Calculated properties

ωB97M-V//ωB97X-D3(BJ) gives the reactant complex of the gas-phase protolysis Ni(acac)2 + HCl → Ni(acac)Cl + Hacac (triplet; Hacac: acetylacetone (enol), acac: acetylacetonate) (remark: not checked against measurements; a ground state's spin is unsure) a ΔH(298 K) relative to separated reactants of -32.5 kJ mol⁻¹. ωB97M-V//ωB97X-D3(BJ) predicts that the reactant complex of the gas-phase protolysis TaCl5 + H2O2 → Ta(OOH)Cl4 + HCl (singlet) (remark: not checked against measurements) has a ΔH(298 K) relative to separated reactants of -69.1 kJ mol⁻¹. PW6B95-D3(BJ)//ωB97X-D3(BJ) gives the product complex of the gas-phase reaction Hf(N(CH3)2)3Cp + SiH3NHSiH3 → Hf(N(SiH3)2)(N(CH3)2)2Cp + HN(CH3)2 (singlet; second reactant: a molecular model of an imide bridge; surface modeled: silicon nitride) (remark: not checked against measurements) a ΔH(298 K) relative to separated reactants of -75.9 kJ mol⁻¹. PW6B95-D3(BJ)//ωB97X-D3(BJ) predicts that the reactant complex of the gas-phase abstraction Cu(iPr-amd) + OH → Cu(CH3CH(CH2)NC(CH3)NCH(CH3)CH3) + H2O (doublet; iPr-amd: N,N'-diisopropylacetamidinate) (remark: not checked against measurements) has a ΔH(298 K) relative to separated reactants of -285.9 kJ mol⁻¹.